TlGaPAs (space group Pmm2) by DFT-PBE -> average volume per atom 26.1 A^3/atom
SnSc2Se4 (space group I-4m2) by DFT (r2SCAN) -> average volume per atom 25.4 A^3/atom
2H-WSSe (space group P6_3mc) by PBE+D3(BJ) -> minimum optical phonon frequency ω_min at the Γ point (imaginary modes negative) 28.04 cm⁻¹
wurtzite aluminum phosphide (space group P6_3mc), constrained to the GaP lattice by PBE+D3(BJ) -> average electron effective mass 0.31 m₀
ZnCdO2 (space group P4/mmm) by SCAN (remark: doubtful) -> density of states within about 0.2 eV of the Fermi energy 0.020 states/eV per atom
TaNbCo6 (space group P4/mmm), +2.4% axial strain in the [001] direction by PW91 -> density of states within about 0.2 eV of the Fermi energy 1.095 states/eV per atom
Sc3GaO6 (space group R3), constrained to the In3GaO6 lattice by DFT (LDA) -> average electron effective mass 1.65 m₀
Zn2GeSiN4 (space group Pc) by PET-OMat-S (machine-learned potential) -> G_Hill 104.2 GPa, Young's modulus E in the Hill approximation 260.7 GPa, ν (Hill average) 0.251, longitudinal sound velocity vl (polycrystalline) 7.649 km/s, vt (polycrystal) 4.410 km/s, Debye temperature derived from elastic moduli 652.8 K